ωB97M-V/SMD//B3LYP-D4 with no outer waters predicts that [SnF4(OH)2]²⁻(aq) (octahedral, singlet) has an IAO net charge q(Sn) of 2.06 e, a mean q_IAO per F ligand of -0.71 e, a mean IAO fragment charge per hydroxido ligand of -0.61 e and an intrinsic atomic orbital (IAO) charge of the most positive hydrogen of 0.384 e.
ωB97M-V/SMD//B3LYP-D4 with no outer waters gives [SnCl3(OH)2(H2O)]⁻(aq) (octahedral, singlet) an IAO net charge q(Sn) of 1.59 e, a mean q_IAO per Cl ligand of -0.53 e, a mean IAO fragment charge per hydroxido ligand of -0.58 e, an IAO-derived charge of the aquo ligand of 0.16 e and an intrinsic atomic orbital (IAO) charge of the most positive hydrogen of 0.436 e.
ωB97M-V/SMD//B3LYP-D4 with no outer waters gives aqueous [Sn(C2O4)(H2O)2] (distorted seesaw, singlet, ligand bound by 2 carboxyl O; ligand, in any protonation state: oxalate) an IAO net charge q(Sn) of 1.21 e, an intrinsic atomic orbital charge on the oxalate ligand of -1.47 e, a mean IAO fragment charge per aquo ligand of 0.13 e and an intrinsic atomic orbital (IAO) charge of the most positive hydrogen of 0.430 e.
ωB97M-V/SMD//B3LYP-D4 with no outer waters gives the [SnF(H2O)5]3+ cation in aqueous media (octahedral, singlet) an IAO net charge q(Sn) of 2.18 e, a q_IAO(F ligand) of -0.60 e, a mean IAO fragment charge per aquo ligand of 0.28 e and an intrinsic atomic orbital (IAO) charge of the most positive hydrogen of 0.477 e.
ωB97M-V/SMD//B3LYP-D4 with no outer waters gives aqueous [Sn(HPO4)(H2O)3] (distorted seesaw, singlet, ligand bound by 1 phosphoryl O, protonated at phosphoryl O; ligand, in any protonation state: phosphate) an IAO net charge q(Sn) of 1.19 e, a q_IAO(HPO4 ligand) of -1.45 e, a mean IAO fragment charge per aquo ligand of 0.09 e and an intrinsic atomic orbital (IAO) charge of the most positive hydrogen of 0.428 e.
ωB97M-V/SMD//B3LYP-D4 with no outer waters predicts that [SnF2(OH)4]²⁻(aq) (octahedral, singlet) has an IAO net charge q(Sn) of 1.97 e, a mean q_IAO per F ligand of -0.72 e, a mean IAO fragment charge per hydroxido ligand of -0.63 e and an intrinsic atomic orbital (IAO) charge of the most positive hydrogen of 0.377 e.
ωB97M-V/SMD//B3LYP-D4 with no outer waters gives the dication [Sn(C3H4N2)(H2O)3]²⁺ in water (distorted seesaw, singlet, ligand bound by 1 ring N, protonated at ring N; ligand, in any protonation state: imidazole) an IAO net charge q(Sn) of 1.21 e, an intrinsic atomic orbital charge on the imidazole ligand of 0.31 e, a mean IAO fragment charge per aquo ligand of 0.16 e and an intrinsic atomic orbital (IAO) charge of the most positive hydrogen of 0.444 e.
ωB97M-V/SMD//B3LYP-D4 with no outer waters gives aqueous-phase [Sn(OH)3(H2O)3]+ (octahedral, singlet) an IAO net charge q(Sn) of 2.00 e, a mean IAO fragment charge per hydroxido ligand of -0.54 e, a mean IAO fragment charge per aquo ligand of 0.20 e and an intrinsic atomic orbital (IAO) charge of the most positive hydrogen of 0.450 e.